| crystal | space group | method | energy of mixing from Cd6S2SeTe3 and Zn6S2SeTe3 in the Cm structure [meV/atom] |
|---|---|---|---|
| Zn5CdS2SeTe3 | Cm | HSE06 hybrid DFT | -5.689 |